Computed values

With DFT-HSE06, we obtain for Si₂O₃ (R3̄c) a calculated band gap of 5.68 eV.